DFT results

| compound | symmetry | system | method | remark | result |
|---|---|---|---|---|---|
| LiCo4GaO8 | R-3m, rhombohedral | - | HSE06 hybrid DFT | - | κL along the highest-κL direction (BTE, HSE06, 300 K) 62.57 W/m·K |
| WMoSe4 | P-6m2 | - | HSE06+D3 | - | magnetic moment 0.00 μ_B/atom |
| K3NaSn | I-43m, cubic | - | r2SCAN meta-GGA | - | density 1.52 g/cm3; E_hull (compound itself excluded from the hull) 53 meV/atom; cohesive energy Ec 1.49 eV per atom; DOS at the Fermi level 0.32 per eV per atom |
| W3TeSe4S | Cm | - | r2SCAN+rVV10 | - | heat of formation -0.56 eV per atom |
| GaSe2 | P2_1/c, monoclinic | - | r2SCAN+rVV10 | - | heat of formation -0.50 eV per atom |
| In2AlN3 | Cmc2_1, orthorhombic | - | r2SCAN meta-GGA | - | shear modulus G 77 GPa; tensile modulus 200 GPa |
| BaWO3F2 | P21 | - | r2SCAN meta-GGA | - | shear modulus G 25 GPa; tensile modulus 63 GPa |
| CsGd2AgS4 | Cmcm, orthorhombic | - | HSE06 hybrid DFT | - | calculated VBM–CBM gap 2.31 eV |
| KCuCl4 | I4/mcm, tetragonal | temperature: 300, bands: hse06, doping: 19 | r2SCAN's bands fitted to HSE06's (with spin-orbit coupling) | - | Eg used (HSE06+SOC, < 0 for band overlap) 1.44 eV |
| thortveitite-type Mg2As2O7 | C2/m | - | a calculation of effective masses (r2SCAN on HSE06's structure, without spin-orbit coupling) | - | electron effective mass for density of states calculations 0.42 m_0; hole density-of-states effective mass 3.22 m_0; avg. mh* 2.31 m_0; minimum CB to CB+1 separation ΔE_min around the CBM 3.43 eV; effective electron mass mn* in the direction of lowest mass 0.38 m_0; m*e along the heaviest axis 0.47 m_0 |
| Ga4GeTe4 | I-4, tetragonal | - | r2SCANh, of the electrons alone, at long wavelengths | - | birefringence Δn 0.020; real part of the refractive index 3.138 |
| SrGdTiVO6 | P2_1, monoclinic | - | r2SCAN meta-GGA | the magnetic order is undecided | largest atom-resolved magnetic moment 6.86 μ_B; saturation magnetisation μ_0M_s 0.50 T; energy by which FM order is favored over the best competing order -13 meV per magnetic atom |
| Tm2GaSi3 | Imm2, orthorhombic | - | r2SCAN meta-GGA | 4f levels left out | calculated VBM–CBM gap 0.00 eV |
| Li2Ta2TeO9 | R3c, rhombohedral | - | r2SCAN meta-GGA | - | atomic volume 10.4 Å³ per atom |
| Ti4GeB2N2 | P-6m2 | - | r2SCAN meta-GGA | - | electron-phonon resistivity at 300 K 21.2 uOhm cm |
| Ga5AsN6 | Cmc2_1, orthorhombic | carriers: electrons | HSE06 hybrid DFT | or more | HSE06 electron effective mass along the heaviest direction 50 m_0 |